First-principles data

r²SCAN run on trigonal ZrGeSi₂O₈ (P3), pressurized to 2 GPa finished: change in volume = -6.477 %
GGA-PBEsol run on 4H-SiC (P63mc), at 3 GPa finished: change in volume = -1.305 %
PBE+D3(BJ) run on AlBP2 (P-6m2), at 1.5 GPa finished: change in volume = -7.547 %
GGA-PBE run on trigonal NbTi₂Mo₃N₆ (P3m1), pressurized to 7.5 GPa finished: change in volume = -2.287 %
GGA-PBEsol run on tetragonal Fe₅Pt₃Ni₂ (P4/mmm), pressurized to 10 GPa finished: change in volume = -4.012 %
r2SCAN+D3(BJ) run on rhombohedral ordered In₀.₅Ga₀.₅Se (R3m), pressurized to 2 GPa finished: change in volume = -5.804 %
GGA-PBE run on rhombohedral BaTiO₃, pressurized to 6 GPa finished: change in volume = -5.185 %
GGA-PBE run on trigonal HfZr₂CN₂ (P3m1), pressurized to 4 GPa finished: change in volume = -1.567 %